Calculated properties

rhombohedral BiGaO3 (R-3), S_O, site fraction 1/24 by LDA (remark: doubtful: it relaxed to a cell whose proportions differ from the given one's by over 8%) → substitution energy 2.28 eV
YSc2Pd4Zn (R-3m), Lu substituting for Y, 1 in 4 by HSE06 (remark: doubtful: it includes the strain energy of another functional's geometry) → substitution energy -0.10 eV
cubic Sc4Si3 (I-43d), As_Si, site fraction 1/12 by rev-vdW-DF2 (remark: doubtful: it includes the strain energy of another functional's geometry) → substitution energy -1.25 eV
B2 TiRu, Pb_Ru, site fraction 1/16 by r2SCAN → substitution energy 3.41 eV
monoclinic Cu2ZnSiSe3Te (Cm), Hg_Cu, site fraction 1/8 by PBEsol (remark: doubtful) → substitution energy 1.01 eV
rhombohedral ordered In0.75Al0.25Sb (R3m), Si_Sb (site 4 of 4), site fraction 1/16 by HSE06 (remark: doubtful: it includes the strain energy of another functional's geometry) → substitution energy 1.40 eV
Ti4NiC2 (Cmcm), Al substituting for Ni, 1 in 6 by HSE06 → substitution energy 0.50 eV
monoclinic CaAl2O4 (P21/m), Hg_Al (site 2 of 2), site fraction 1/16 by LDA (remark: doubtful: it includes the strain energy of another functional's geometry) → substitution energy 10.95 eV
Ta5In (C2/m), Zr substituting for Ta (site 1 of 3), 1 in 20 by r2SCAN → substitution energy -0.16 eV
tetragonal ADA (H6AsNO4), C_N, site fraction 1/4 by PBEsol (remark: doubtful: the cell's symmetry or starting geometry may have kept it from a lower structure) → substitution energy 4.94 eV
Ge3Si3N8 (R3), Ga substituting for Ge, 1 in 6 by r2SCAN → substitution energy 0.78 eV
Ruddlesden–Popper Sr3V2O7, Br_O (site 2 of 3), site fraction 1/28 by r2SCAN (remark: doubtful: the cells may be in different spin or electronic states, so their differences needn't come from the stated change) → substitution energy 2.34 eV
Cu2HgSiS4 (Pmn21), Te substituting for Si, 1 in 4 by PBEsol → substitution energy 3.24 eV
CaY2Cu (P4/mmm), Au substituting for Cu, 1 in 8 by r2SCAN → substitution energy -1.41 eV
trigonal Ni6BSi2 (P31m), Ga_Si, site fraction 1/6 by optB88-vdW (remark: doubtful: it includes the strain energy of another functional's geometry) → substitution energy 0.51 eV
tetragonal In2GaP2As (I-4m2), Mg_Ga, site fraction 1/5 by r2SCAN → substitution energy 0.19 eV
cubic V4PS8 (F-43m), Cr_V, site fraction 1/8 by PBEsol → substitution energy 0.61 eV
cubic LaCu4In (F-43m), Ba_La, site fraction 1/4 by r2SCAN → substitution energy 1.69 eV
rhombohedral Mg4Ta3MnN8 (R-3m), P_N (next to 3 Mg and 3 Ta), site fraction 1/16 by r²SCAN+rVV10 (remark: doubtful: the cell isn't fully relaxed) → substitution energy 4.09 eV
monoclinic Y7Ga3N2 (P2/m), Hg_Ga (12-fold site), site fraction 1/6 by HSE06 → substitution energy 0.07 eV
monoclinic Pb6S4SeTe (Cm), P_S (site 4 of 4), site fraction 1/12 by mBEEF (remark: doubtful: it includes the strain energy of another functional's geometry) → substitution energy 2.16 eV
tetragonal Ca4BiTe2Br (I4/mmm), Sb_Te, site fraction 1/10 by LDA → substitution energy 2.00 eV
rhombohedral Na3InCl6 (R3), Mg_Na (site 3 of 3), site fraction 1/9 by MACE-MPA-0 (machine-learned potential) → substitution energy 0.35 eV
B20 CoSi, Bi_Co, site fraction 1/16 by SevenNet-0 (machine-learned potential) → substitution energy 6.01 eV